DFT results

TiN [Fm3̄m], (100) cleavage with Mo replacing Ti atoms at the fracture plane, Mo coverage 2.79 nm⁻², i.e. 1 per 4 surface primitive cells, neutral supercell, 2.12 Å interplanar spacing at the cut, both fracture faces terminated by Ti and N
functional: r²SCAN+rVV10 on r²SCAN geometries
remark: not checked against measurements
change in rigid work of separation per Mo atom relative to the pure crystal: 0.16 eV
maximum traction under rigid separation (estimated at the r2SCAN peak-traction opening): 35.2 GPa
estimated change in peak cohesive stress (σ_max − σ_max,pure)/σ_max,pure at the r2SCAN peak-traction opening: 3.5 %